Q: What does HSE06 hybrid DFT give for orthorhombic AlSn5Co6 (#65) (FM state) (remark: doubtful: it relaxed to a cell whose proportions differ from the given one's by over 8%)?
A: The calculated bandgap is 0.00 eV.

Q: What does vdW-DF2 give for orthorhombic NiCoFe2Mn (#42) (+2% strain along [010], no Poisson relaxation)?
A: The density of electronic states g(E) within roughly 0.2 eV on either side of the Fermi level is 1.270 states/eV per atom, the electron spin polarization in an energy window around EF is -1.83 % and the largest local spin magnetic moment μ_spin is 2.138 Bohr magnetons.

Task: estimate the OFR2 result for Zn3MgO (Pm-3m).
Answer: calculated bandgap 0.00 eV

Q: What does rev-vdW-DF2 give for Ba2CoNiSb2 (P-6m2)?
A: The density of electronic states g(E) within roughly 0.2 eV on either side of the Fermi level is 1.097 states/eV per atom, the electron spin polarization in an energy window around EF is -34.43 % and the largest local spin magnetic moment μ_spin is 1.032 Bohr magnetons.

Task: estimate the DFT-LDA result for Sc3TiPd4 (I4/mmm) (+2% biaxial strain in the (001) plane).
Answer: calculated bandgap 0.00 eV

Q: What does DFT (PBEsol) give for trigonal NiPt2Ti3Si3 (#156)?
A: The C13 is 111.7 GPa, the C33 is 308.9 GPa, the C44 is 74.17 GPa, the Poisson's ratio (Hill) is 0.304, the polycrystalline longitudinal sound velocity is 5.953 km/s and the transverse acoustic velocity vT in polycrystalline form is 3.157 km/s.

Task: estimate the GW (G0W0@r2SCAN) result for Cu4Zr2Te5S (Cm) (+4.5% biaxial strain in the (001) plane, other dimensions held).
Answer: calculated bandgap 0.81 eV

Q: What does MACE-MPA-0 (machine-learned potential) give for TiPdSi (P-62m)?
A: The E_form is -0.80 eV/atom.

Q: What does HSE06 hybrid DFT give for tetragonal Sn4CoNi (#97) (remark: doubtful: it includes the strain energy of another functional's geometry)?
A: The E_form is 0.02 eV/atom.

Task: estimate the DFT-LDA result for orthorhombic Zn2Ni2SrBaGe4 (#21) (P = 12 GPa).
Answer: density of electronic states g(E) within roughly 0.2 eV on either side of the Fermi level 0.462 states/eV per atom

Q: What does MACE-MPA-0+D3(BJ) (machine-learned potential) give for ZrTe5 (Cmcm)?
A: The atomic volume is 32.8 Å³/atom.

Q: What does PET-MAD-S 1.6 (machine-learned potential) give for rhombohedral In4CdP4Se (#160)?
A: The min. optical phonon freq. at Γ (imag. as negative) is 30.41 cm^-1.

Task: estimate the PET-OMAD-S (machine-learned potential) result for Hf3TaAl2C2 (P-3m1) (P-3m1 order with 0% unlike pairs).
Answer: atomic volume 15.7 Å³/atom

Q: What does r2SCAN meta-GGA give for tetragonal AgKH3 (#139)?
A: The B0 is 21 GPa.

Task: estimate the DFT (PBEsol) result for SrLaCuS3 (Cmcm) (-1.6% uniaxial strain along [010]).
Answer: strain energy 0.983 meV per atom and longitudinal stress in uniaxial tension (+) or compression (−) -0.786 GPa

Q: What does DFT-LDA give for a 2D slab of Ge2SeTe (-1.5% uniaxial strain along the shortest lattice vector) (remark: doubtful)?
A: The conduction band minimum below the vacuum level is 3.76 eV.